With r²SCAN, we obtain for a nitrogen dangling bond with two Si neighbours and one Ga neighbour plus an added H atom, near the interface of Si3N4 grown on the polar faces of Al0.25Ga0.75N (Al0.25Ga0.75N(0001) metal face/a-Si3N4 interface 1, 1.1 Å into the Si3N4) (remark: one site in one model; a lower structure may be missing; not checked against measurements) a passivation energy ΔE_pass w.r.t. molecular H2 at E_F − E_VBM = E_g/2 in Al0.25Ga0.75N (< 0 if exothermic) of -1.58 eV.

Calculations on an O atom (bonded to 2 Ga and 2 Zn; to 1 Ga and 2 Zn without the defect; 3.63 Å from the defect) at interstitial H (charge -1; as a hydroxyl; nearest metals Zn at 2.4 Å, Zn at 2.4 Å, Zn at 2.5 Å, Zn at 2.6 Å and Ga at 2.7 Å) in a-GaZnO (Ga:Zn = 1:1) with r²SCAN (remark: such values missed their lab check; a learned potential made the glass; metals trap two of the electrons; includes a lasting rearrangement of the glass) yield an oxygen-17 quadrupolar coupling C_Q of 1.61 MHz and a η (EFG) of 0.55.

Calculations on an ordered monolayer of the phosphonic acid C11H25O3P (R-PO(OH)2 → RPO3H* + ½ H2, R = undecyl) on Al(111) (clean surface) (coverage 4.84 molecules nm⁻², 1 per surface cell) with BEEF-vdW on rev-vdW-DF2 geometries (remark: this kind of calculation missed its lab check; such changes were mostly too negative; a thicker slab binds a little more weakly) yield a work function shift ΔΦ on coating of -1.97 eV.

With r²SCAN ΔSCF on r²SCAN+rVV10 geometries, we obtain for a Cl atom (bonded to Si, and to Pt of the surface) of intact adsorbed SiMe3Cl on adsorbate-free Pt (111) facet (coverage = 0.94/nm2) (remark: its lab check passed, but had no case like this; at best metastable, as a reacted form is lower) a BE(Cl 2p3/2) relative to the Fermi edge with single-line experimental calibration of 198.89 eV.

Calculations on 12.5% Ce-substituted polar orthorhombic ZrO2 (Pca21) with layer-by-layer dopant filling of adjacent cation planes normal to a (stress-free Zr28Ce4O64 cell, monodomain, 1 = long axis, 3 = polarization direction with fluorite as the nonpolar reference) with DFT-LDA (remark: not checked against measurements) yield an elastic stiffness constant C44 of 82 GPa, an elastic stiffness constant C55 of 85 GPa and an elastic stiffness constant C66 of 117 GPa.

With ωB97M-V/C-PCM//B3LYP-D4, we obtain for Si–N bond cleavage by H3PO4 together with H3O⁺ in the silicon nitride cluster model Si(OH)F2-NHSiH3 in aqueous solution (3 additional explicit water molecules, 1 M preassociated etchant, associative pathway) (remark: this method missed its lab check; no saddle was found, so a constrained structure stands in for it) a free energy at 25 °C of the third activated complex (cleavage of the Si-N bond) with the separated reactants taken as zero of 41.6 kJ/mol.

Calculations on an O vacancy near the interface of Al2O3 on cation-terminated In0.5Ga0.5As(001) (1.0 Å into the amorphous Al2O3 from interface 1, the upper cation-terminated (001) face of In0.5Ga0.5As against Al2O3, total charge 0, reaction: the O vacancy + H2 → 2 H on its cations) with HSE (remark: one path at one site in one model; not checked against measurements) yield a formation energy of the initial state from the neutral site and gas-phase H2 of 0.61 eV, a transition-state energy, E_TS, with the bare neutral site and H2 in the gas phase as the energy zero of 0.99 eV and an E_FS relative to neutral site + H2(g) of -0.71 eV.

With r²SCAN+rVV10, we obtain for the reaction B-N + HBr → B-Br + H-N of one molecule with one B-N bond in amorphous SiBCN with 8% H (modelled as Si28B24N54C8H10) (at one 1.47 Å bond picked for a low product, with the attacked B bonded to 3 N, and the leaving N to 3 B at angles of 96° and 118° to the bond) (remark: the glass is a bond-switching model; this glass's gap and easiest reactions may be those of defects; the attacked bond doesn't fully break) a ZPE of the transition state minus that of the free gas and the empty glass of -0.05 eV and a zero-point contribution to the energy of reaction (referenced to the isolated molecule and pristine glass) of 0.18 eV.